First-principles data

With r2SCAN, we obtain for orthorhombic CuCd6 (Cmcm, orthorhombic) a net spin moment of 0.00 μB per atom. Calculations on monoclinic NiSn7Ge16O48 (C2, monoclinic) with r2SCAN yield a net spin moment of 0.00 μB per atom. Calculations on a (20-1) slab of monoclinic Sc2InS4 (C2/m, monoclinic) (alternative termination) with r2SCAN yield a surface energy per unit area of 0.44 J/m^2. With the study of doping limits (r2SCAN, against HSE06's band edges), we obtain for orthorhombic ordered Sr0.5Ca0.5CO3 (Pmc21, orthorhombic) an n-type Fermi-level pinning position below the conduction band edge of 2.00 eV.